According to GFN1-xTB (tight binding), B<sub>4</sub>P<sub>2</sub>AsSb in P-4m2 has a transverse speed of sound in a polycrystal of 4.932 km/s and an elastic Debye temperature of 683.2 K.
According to GGA-PBEsol, CsGaBr<sub>3</sub> in C2/m has a transverse speed of sound in a polycrystal of 0.870 km/s and an elastic Debye temperature of 86.06 K.
At the GGA-PBEsol level, V2MoZn in P4/nmm shows a transverse speed of sound in a polycrystal of 2.646 km/s and an elastic Debye temperature of 368.9 K.
According to optB88-vdW, Zn3Al in C2/m has a transverse speed of sound in a polycrystal of 1.840 km/s and an elastic Debye temperature of 248.9 K.
According to r²SCAN, Cs<sub>3</sub>TaSe<sub>2</sub>Po<sub>2</sub> in Fmm2 has a transverse speed of sound in a polycrystal of 0.872 km/s and an elastic Debye temperature of 80.67 K.
According to MACE-MPA-0 (machine-learned potential), Ti<sub>2</sub>Mn<sub>2</sub>Al<sub>3</sub>Ga in I4mm has a transverse speed of sound in a polycrystal of 3.724 km/s and an elastic Debye temperature of 502.1 K.
According to MACE-MPA-0 (machine-learned potential), Cr<sub>6</sub>Al<sub>2</sub>GaC<sub>3</sub> in C2/m has a transverse speed of sound in a polycrystal of 4.040 km/s and an elastic Debye temperature of 602.4 K.
At the r²SCAN level, Hg2InAlBr4 in Cm shows a transverse speed of sound in a polycrystal of 0.855 km/s and an elastic Debye temperature of 87.45 K.